Computed values

r2SCAN meta-GGA run on MgPd₅As [P4/mmm] finished: density of states within about 0.2 eV of the Fermi level = 0.312 states/eV per atom